HSE06 gives UON (Pnma) a theoretical energy gap of 2.20 eV.
r2SCAN+rVV10 predicts that C10H13ClN3O3P (P-1) has an occupation n_2p per O atom of 4.8, a DOS-weighted average of E − E_VBM over occupied O 2p states of -3.79 eV, an occupation n_2p per N atom of 3.7, a DOS-weighted average of E − E_VBM over occupied N 2p states of -4.34 eV, an occupation n_3p per Cl atom of 5.0 and a DOS-weighted average of E − E_VBM over occupied Cl 3p states of -3.03 eV.
r²SCAN predicts that MgSc2H2 (I4/mmm) has a magnitude of the Mg quadrupole coupling constant of 1.53 MHz, a maximum magnesium nuclear quadrupole resonance (NQR) frequency of 0.459 MHz, a principal EFG component V_zz at the H site of -0.28 ×10²¹ V/m², an asymmetry parameter of the electric field gradient at H of 0.00, a magnitude of the H quadrupole coupling constant of 0.019 MHz and a maximum hydrogen nuclear quadrupole resonance (NQR) frequency of 0.014 MHz.
r²SCAN gives Sc2Co5ZnSi2 (P4/mbm) a net magnetization of 0.00 Bohr magnetons per atom.
r²SCAN predicts that Y5CaN6 (C2/m) has a heat of formation of -1.72 eV per atom.
r²SCAN predicts that Li2BaCu2P2 (R-3m) has a hyperbolic bandwidth of 0.08 eV and an average interband ε₂ between 800 and 2500 nm of 1.9.
r²SCAN gives PdNiLi2H6 (Fm-3m) a σ_abs/V for a small spherical nanoparticle in water at λ = 400–700 nm of 27 μm²/μm³ and a σ_abs/V for a small spherical nanoparticle in water at λ = 700–1350 nm of 8.8 μm²/μm³.
r2SCAN+rVV10 gives Pt3CoSe8 (R-3m) a V/N of 21.3 Å³ per atom.
r2SCAN+rVV10 gives Mg3(AsO4)2·8H2O (C2/m) a ΔE_hull of 0.0 meV/atom, a cohesive energy per atom of 4.07 eV per atom and a mass density of 2.71 g/cm3. When it is measured, the density is 2.602 g/cm³ (hörnesite, calculated from X-ray cell).
r²SCAN gives NiZr6P2 (P-62m) an occupation n_4d per Zr atom of 3.1, an occupied Zr 4d band centre relative to E_F of -1.80 eV, an occupation n_3d per Ni atom of 8.7, an occupied Ni 3d band centre relative to E_F of -2.70 eV, an occupation n_3p per P atom of 3.8 and an occupied P 3p band centre relative to E_F of -3.85 eV.
r²SCAN predicts that Ir2SrGe2 (I4/mmm) has a σ_abs/V for a small spherical nanoparticle in water at λ = 400–700 nm of 15 μm²/μm³ and a σ_abs/V for a small spherical nanoparticle in water at λ = 700–1350 nm of 6.7 μm²/μm³.
r2SCAN+rVV10 predicts that β-Al2Te3 (P21/c) has a 44 component of the elastic stiffness tensor in Voigt notation of 6.6 GPa, a 55 component of the elastic stiffness tensor in Voigt notation of 5.7 GPa, a 66 component of the elastic stiffness tensor in Voigt notation of 20.0 GPa, a 15 component of the elastic stiffness tensor in Voigt notation of 0.0 GPa, a 25 component of the elastic stiffness tensor in Voigt notation of 2.2 GPa and a 35 component of the elastic stiffness tensor in Voigt notation of -0.3 GPa.
r²SCAN gives Rh2GeAs (P21/m) a magnitude of the As quadrupole coupling constant of 78.1 MHz and a maximum arsenic nuclear quadrupole resonance (NQR) frequency of 44.3 MHz.
r²SCAN predicts that Ir2SrSi2 (I4/mmm) (remark: metallic, and in good metals electrons carry most of the heat) has an electronic part of the thermal conductivity at 300 K derived from the electrical resistivity via the W–F law of 48 W/m-K, a Pugh's ratio B/G of 1.25, a longitudinal wave speed c_L of 4.92 km s⁻¹, a sound velocity v_T (shear mode) of 3.06 km s⁻¹, a mean sound velocity v_m of 3.37 km s⁻¹, a characteristic Debye temperature Θ of 384 K and a glass limit of κ_lat of 0.90 W/m-K.
r2SCAN + SOC predicts that KH3Se2O8 (P2_1/c) has a spin splitting of the valence band of 0.00 meV, a valence-band spin-splitting coefficient α of 0.00 eV Å, an energy separation of the spin-split conduction bands of 0.00 meV and a spin-splitting coefficient α for conduction electrons of 0.00 eV Å.
r²SCAN gives CaLaPt4In2 (P-6m2) a NN Pt–In separation of 2.74 Å, a NN Ca–Pt separation of 3.05 Å and a NN La–Pt separation of 3.09 Å.